First-principles data

r²SCAN+SOC gives AuF2 in I4/mcm a spin splitting of the valence band of 0.00 meV, a VB spin-splitting coefficient α of 0.00 eV Å, a spin-orbit-induced spin splitting in the conduction band of 0.00 meV and a spin-splitting coefficient α_CB of 0.00 eV Å. r²SCAN+U predicts that GaV2O5 in C2/c has a Bader partial charge averaged over Ga sites of 2.00 e, a Bader partial charge averaged over V sites of 2.10 e and a Bader partial charge averaged over O sites of -1.24 e. DFT-r2SCAN predicts that rhombohedral Mg-Zn compound MgZn3 in R-3m, #166 has a C11 of 132 GPa, a C12 of 55.3 GPa, a C13 of 41.7 GPa, a C33 of 160 GPa, a C44 of 29.9 GPa and a C14 of 8.7 GPa. r²SCAN shifted to the HSE06 gap predicts that monoclinic scandium iridium oxide ScIrO4 in P21/c, #14 has a n_b(589 nm) of 2.80, a refractive index at 589 nm for light polarized nearly perpendicular to the ab plane of 3.93 and a refractive index at 589 nm in a direction 4° from the a axis of 3.40. DFT-r2SCAN predicts that orthorhombic La-Pt-Al compound LaPtAl3 in Pnma, #62 has an average interband dielectric loss factor ε″ over the 800–2500 nm band of 30. DFT-r2SCAN predicts that tetragonal Ba-Au-Sn compound BaAu2Sn2 in I4/mmm, #139 has a lightness in the CIE L*a*b* color space of 81, a color coordinate a* of 5, a color parameter b* of 14 and a CIE 1976 a,b chroma of 15. r²SCAN+rVV10 shifted to the HSE06 gap predicts that tetragonal CsAuBrCl2 in I4/mmm, #139 has a real part of the refractive index at 589 nm with the electric field perpendicular to c of 1.85 and a n_c(589 nm) of 2.15. DFT-r2SCAN gives rhombohedral magnesium aluminum germanide MgAl3Ge3 in R-3, #148 a density of electronic states at ε_F of 0.26 per eV per atom. DFT-r2SCAN predicts that CuAuGe in P4/nmm has a 3d-projected local density of states at the Fermi level per eV per copper atom of 0.11, a 5d-projected local density of states at the Fermi level per eV per gold atom of 0.12, a 4s-projected local density of states at the Fermi level per eV per germanium atom of 0.075 and a 4p-projected local density of states at the Fermi level per eV per germanium atom of 0.52. r²SCAN+rVV10 predicts that orthorhombic barium bismuth oxide Ba3Bi2O in Pbam, #55 has a conduction-band effective mass of 0.56 m_e. r²SCAN+rVV10 predicts that tetragonal silver tin telluride Ag4SnTe5 in I4/m, #87 has a ⟨V_Bader⟩(Ag) of 19.8 Å³, a ⟨V_Bader⟩(Sn) of 21.4 Å³ and a ⟨V_Bader⟩(Te) of 30.6 Å³. DFT-r2SCAN gives orthorhombic Ba-Mg-Ag compound Ba2MgAg in Cmcm, #63 a width of the photon-energy range with hyperbolic dispersion of 0.00 eV and an average interband dielectric loss factor ε″ over the 800–2500 nm band of 31. r²SCAN+rVV10 gives tetragonal Cs3Re2NCl10 in I4/mmm, #139 an energy above hull (E_hull) of 14 meV/atom, a cohesive energy (E_coh) of 3.78 eV atom⁻¹, a mass density of 4.01 g/cm^3 and a formation energy E_f calculated with spin–orbit coupling (SOC) of -1.508 eV atom⁻¹. r²SCAN+rVV10 gives triclinic C10H13NO6 in P1, #1 a m_e* (DOS) of 8.4 m_e, a CB effective density of states at 300 K of 6.2e+20 cm^-3, an energy separation between the two lowest conduction bands of 0.02 eV, a m_h* of 7.8 m_e, a hole DOS mass m_dh of 6.8 m_e and an effective DOS N_v (T = 300 K) of 4.4e+20 cm^-3. DFT-r2SCAN gives rhombohedral La-Rh-Pt compound La3Rh8Pt in R-3m, #166 a DOS at the Fermi level (SOC included) of 0.86 per eV per atom and a SOC-corrected cohesive energy of 5.52 eV atom⁻¹. DFT-r2SCAN predicts that K2Hg(SO4)2 in R-3m has an energy above hull (E_hull) of 0.0 meV/atom, a cohesive energy (E_coh) of 4.00 eV atom⁻¹, a mass density of 4.56 g/cm^3 and a formation energy E_f calculated with spin–orbit coupling (SOC) of -1.629 eV atom⁻¹.